{"formula": "MgCu4In", "sg": "F-43m", "xc": "the RPA on formation and cohesion (on r2SCAN's orbitals)", "atomisation energy per atom within the random phase approximation (RPA) [eV per atom]": 2.94}
{"formula": "Sr2(O2)F2", "sg": "C2/m", "xc": "the RPA on formation and cohesion (on r2SCAN's orbitals)", "atomisation energy per atom within the random phase approximation (RPA) [eV per atom]": 4.73, "energy of formation from the elements within the RPA [eV per atom]": -3.16}
{"formula": "CaGa2SnN4", "sg": "I-42m", "xc": "the RPA on formation and cohesion (on r2SCAN's orbitals)", "atomisation energy per atom within the random phase approximation (RPA) [eV per atom]": 4.10}
{"formula": "wurtzite-derived Mg2SbN3", "sg": "Cmc2_1, #36", "xc": "the RPA on formation and cohesion (on r2SCAN's orbitals)", "atomisation energy per atom within the random phase approximation (RPA) [eV per atom]": 3.79, "energy of formation from the elements within the RPA [eV per atom]": -0.50}
{"formula": "TeSe2", "sg": "C2, #5", "xc": "the RPA on formation and cohesion (on r2SCAN's orbitals)", "atomisation energy per atom within the random phase approximation (RPA) [eV per atom]": 2.33, "energy of formation from the elements within the RPA [eV per atom]": -0.01}
{"formula": "ReTc3", "sg": "P6_3/mmc, #194", "xc": "the RPA on formation and cohesion (on r2SCAN's orbitals)", "atomisation energy per atom within the random phase approximation (RPA) [eV per atom]": 7.18, "energy of formation from the elements within the RPA [eV per atom]": -0.011}
{"formula": "PbTe", "sg": "P6_3/mmc, #194", "xc": "the RPA on formation and cohesion (on r2SCAN's orbitals)", "atomisation energy per atom within the random phase approximation (RPA) [eV per atom]": 3.03, "energy of formation from the elements within the RPA [eV per atom]": -0.42, "experimental value": "PbTe (Fm-3m): cohesive energy = 2.41 eV per atom (heats of formation), formation enthalpy = -16.4 kcal/mol (298 K)"}
{"formula": "Hf3AlO", "sg": "Cmcm, #63", "xc": "the RPA on formation and cohesion (on r2SCAN's orbitals)", "atomisation energy per atom within the random phase approximation (RPA) [eV per atom]": 6.18, "energy of formation from the elements within the RPA [eV per atom]": -1.24}